Simulation summary

Within hybrid DFT (HSE06), a defect pair of Si substituting for Al and C substituting for O in α-Al2O3 in R-3c, #167 (q = 0, S = 1/2, approximately C1 symmetry) is found to have a net spin on all the Al atoms of 0.08 electrons, a net spin on all the C atoms of 0.74 electrons, a net spin on all the O atoms of 0.17 electrons and a net spin on all the Si atoms of 0.01 electrons.